| formula | space group | theory | result |
|---|---|---|---|
| CsRb2CdCl5 | I4/mcm | r2SCAN+rVV10 | distance to the convex hull 28 meV per atom; cohesive energy 3.18 eV/atom; volumetric mass density 3.46 g cm⁻³ |
| HfTi2Nb3 | P-1 | DFT-r2SCAN | volume 18.4 Å³/atom |